Simulation summary

ordered Sr0.8Ca0.2O(001) surface (#87), 5.1 Å thick film | DFT-LDA | ionization energy 3.9 eV
HfTeHI (#160), 2D sheet, 2-layer | SCAN (remark: doubtful) | ionization energy 3.4 eV
AlSiTe (#166), 2D sheet, 1L | r²SCAN+SOC | ionization energy 5.1 eV
BiSnCuTe3(010) surface (#11), 4.2 Å thick film | r²SCAN | ionization energy 5.0 eV